## monoclinic TiSnO4 (Cm), v_Ti center, at (0, 0, 0), Wyckoff 2a
r²SCAN with HSE06 band edges results
(-3/-4) thermodynamic transition level above the valence band edge: 1.44 eV
(-3/-4) thermodynamic transition level below the conduction band edge: 2.23 eV

## titanite-type CaGe2O5 (C2/c), interstitial Ca
r²SCAN with HSE06 band edges results
remark: further charges may be stable
(+2/0) thermodynamic transition level above the valence band edge: 3.81 eV
(+2/0) thermodynamic transition level below the conduction band edge: 0.81 eV

## cubic HgCd3Se4 (P-43m), v_Cd center
hybrid DFT (HSE06) results
(+4/+2) thermodynamic transition level above the valence band edge: 0.00 eV
(+4/+2) thermodynamic transition level below the conduction band edge: 1.06 eV
(+2/0) thermodynamic transition level above the valence band edge: 0.37 eV
(+2/0) thermodynamic transition level below the conduction band edge: 0.70 eV
(0/-2) thermodynamic transition level above the valence band edge: 0.73 eV
(0/-2) thermodynamic transition level below the conduction band edge: 0.34 eV

## La3ZnAlS7 (P63), Mg on Al's site
hybrid DFT (HSE06) results
(+1/-1) thermodynamic transition level above the valence band edge: 0.56 eV
(+1/-1) thermodynamic transition level below the conduction band edge: 2.75 eV

## zinc-blende GaAs (F-43m), O on As's site next to Te on As's site
DFT (r2SCAN) results
remark: the host may rearrange around O_As–Te_As(0)
(+2/0) thermodynamic transition level above the valence band edge: 0.24 eV

## ZnInGaO4 (R3m), Si on Zn's site
hybrid DFT (HSE06) results
remark: further charges may be stable
(+2/+1) thermodynamic transition level above the valence band edge: 2.92 eV
(+2/+1) thermodynamic transition level below the conduction band edge: 0.11 eV
(+1/0) thermodynamic transition level above the valence band edge: 3.00 eV
(+1/0) thermodynamic transition level below the conduction band edge: 0.03 eV

## monoclinic GeSeS (P21/c), Sb_Ge center
r²SCAN+rVV10 with HSE06 band edges results
(+1/0) thermodynamic transition level above the valence band edge: 1.13 eV
(+1/0) thermodynamic transition level below the conduction band edge: 1.48 eV
(0/-1) thermodynamic transition level above the valence band edge: 1.46 eV
(0/-1) thermodynamic transition level below the conduction band edge: 1.15 eV

## rhombohedral Sr3ZnPdO6 (R-3c), v_Sr center
hybrid DFT (HSE06) results
(0/-1) thermodynamic transition level above the valence band edge: 0.59 eV
(0/-1) thermodynamic transition level below the conduction band edge: 3.23 eV
(-1/-2) thermodynamic transition level above the valence band edge: 0.76 eV
(-1/-2) thermodynamic transition level below the conduction band edge: 3.07 eV

## baddeleyite (ZrO2), Sm_Zr center
hybrid DFT (HSE06) results
remark: 4f levels left out
(+1/-1) thermodynamic transition level above the valence band edge: 0.64 eV
(+1/-1) thermodynamic transition level below the conduction band edge: 4.56 eV

## gahnite (ZnAl2O4), Si_Al center
DD-RSH-CAM results
(+1/0) thermodynamic transition level above the valence band edge: 7.84 eV
(+1/0) thermodynamic transition level below the conduction band edge: 0.07 eV

## inverse spinel MgGa2O4 (Imma), Si_Ga center, 4e site (0, 0.25, 0.63)
r²SCAN with HSE06 band edges results
(+1/0) thermodynamic transition level above the valence band edge: 4.51 eV
(+1/0) thermodynamic transition level below the conduction band edge: 0.04 eV

## monoclinic Mg2HgSe3 (Cc), Al_Mg center, at (0, 0.08, 0), Wyckoff 4a
hybrid DFT (HSE06) results
(+1/0) thermodynamic transition level above the valence band edge: 2.17 eV
(+1/0) thermodynamic transition level below the conduction band edge: 0.03 eV